First-principles data

Crystal, Space group, Functional, Shear modulus [GPa], Young's modulus [GPa]
GdMo₁₆O₄₄, P1, r2SCAN+U, 28, 66
V4BeC4, I4/m, PBEsol, 103, 269